DFT results

PBEsol on HSE06 geometries gives an N dangling bond (backed by two Si) with added H (charge +1; spin moment 1 μB; 6.4 Å into the amorphous Si3N4 from the interface; nearest its centre are H at 0.5 Å, N at 0.5 Å and Si at 2.0 Å) in a stack of SiO2-covered Si3N4 (remark: atoms' shifts narrowly missed their lab check; one small model of the interface) an initial-state N 1s binding energy shift due to the defect, for a single atom 3.5 Å from the defect centre of 0.59 eV, an initial-state Si 2p binding energy shift due to the defect, for a single atom 3.6 Å from the defect centre of 0.32 eV, an initial-state Si 2p binding energy shift due to the defect, for a single atom 3.7 Å from the defect centre of 0.36 eV and an initial-state N 1s binding energy shift due to the defect, for a single atom 3.8 Å from the defect centre of 0.35 eV.
LAK on r2SCAN geometries predicts that lutetium-doped P6₃mc ZnO with 1.39% substitution on the zinc sublattice (5.9×10²⁰ dopant atoms/cm³) (neutral dopants in a periodic supercell, undoped r2SCAN lattice parameters, without SOC) (remark: the same calculation in HSE06 missed its lab check) has a ΔEBM (pristine host, rigid-band model, equal electron density) of 0.923 eV, an electron effective mass from the plasma frequency (undoped host, rigid bands, same n) of 0.398 m0 and an unscreened plasmon energy of the undoped host at matched electron density in the rigid-band approximation (RBA) of 1.43 eV.
r2SCAN+rVV10 gives the reaction H(g) + F* → HF(g) (abstraction by a radical) at a surface Si atom on F-covered Si(111) (1.15 nm² cell) a transition-state interatomic distance of the H–F bond made in the reaction of 1.24 Å, a R(Si-F) in the transition-state geometry, bond broken of 1.80 Å and a lower limit of the transition-state imaginary frequency of 1428 cm-1.
RPBE on r2SCAN geometries gives Pd on Cu's site in amorphous Cu50Ta50 (mean over sites) (remark: not checked against measurements; a learned potential made the glass; only 2 sites gave a value) a substitution energy relative to bulk Pd and bulk Cu of -0.60 eV.
HISS predicts that an interfacial S-vacancy–NH complex at the a-HfO2/1L-WS2 interface (d = 1.5 Å from interface 1 into ML WS2) (remark: one site in one model; the passivant doesn't stay bonded at the defect; includes a wider rearrangement of the stack; not checked against measurements) has a binding energy of NH at the defect relative to a free NH radical (positive if bound), same charge 0 before and after of 6.74 eV, a binding energy (positive if bound) relative to a free NH radical (Fermi level at the VBM of monolayer WS2) of 7.06 eV, a binding energy (positive if bound) relative to a free NH radical (Fermi level at mid-gap of monolayer WS2) of 6.74 eV and a binding energy (positive if bound) relative to a free NH radical (Fermi level at the CBM of monolayer WS2) of 6.06 eV.
HSE06-D3(BJ)//r2SCAN+rVV10 gives the etch step I(g) → I (on its neighbour Ge), with the surface's Ge-Ge (the named bond) parted, and Ge-H formed (the first reaction of I• near the Ge-Ge dimer bond of (*Ge)2(*GeH)GeI) on Ge(100)-(2×1), with one H on each dimer atom (1.28 nm² cell) (remark: not checked against measurements; its electronic state is in doubt; the radical is already chemically bound; without the halogen atom's spin-orbit coupling) an adsorption energy before reaction (negative if bound) of -0.79 eV.
ωB97M-V//ωB97X-D3(BJ) gives the gas-phase protolysis PtF6 + CH3SH → Pt(CH3S)F5 + HF (remark: this method missed its lab check on activation energies; one step's saddle wasn't found in DFT; strong spin-orbit coupling is left out) an enthalpy change from the isolated reactants to the transition state of step 2 of 2 on the S = 1 surface at 298 K of -213.7 kJ mol⁻¹.
PBE0-D4//rev-vdW-DF2 predicts that solid Ga(C9H15N2)2(Me) (C9H15N2 has SMILES CC(C)(C)NCc1ccc[n-]1) (hypothetical molecular crystal isostructural with its aluminum counterpart, space group P21/c, 8 formula units per primitive cell) (remark: the same calculation in rev-vdW-DF2 missed its lab check on differences between like compounds) has a vibrationless sublimation energy Δ_subE at 0 K of 123.5 kJ mol⁻¹, a ΔH_subl at 298 K (est., static energy less 2RT) of 118.6 kJ mol⁻¹ and a D4 term of the sublimation energy excluding zero-point and thermal effects of 128.8 kJ mol⁻¹.